Q: What does GGA-PBEsol give for bcc Ti?
A: The electronic density of states near the Fermi level (within about 0.2 eV) is 2.152 states/eV per atom and the mean magnitude of the group velocity on the Fermi surface is 3.091 10⁵ m/s.

Q: What does GGA-PBEsol give for FeS (space group #225) (remark: not the ground state)?
A: The electronic density of states near the Fermi level (within about 0.2 eV) is 1.487 states/eV per atom, the mean magnitude of the group velocity on the Fermi surface is 3.044 10⁵ m/s, the spin polarization ratio near the Fermi energy is -64.88 %, the G_VRH is 34.55 GPa, the Young's modulus (Voigt–Reuss–Hill average) is 91.39 GPa and the single-crystal elastic constant C11 is 232.2 GPa.

Q: What does optB88-vdW give for Zn₅Sn (space group #155) (remark: doubtful: the cells may differ in a second way, such as a distortion that only some of them made, so their differences needn't come from the stated change)?
A: The electronic density of states near the Fermi level (within about 0.2 eV) is 0.235 states/eV per atom.

Task: estimate the DFT-LDA result for MoReS₄ (space group #187) (at 1 GPa).
Answer: electronic density of states near the Fermi level (within about 0.2 eV) 0.532 states/eV per atom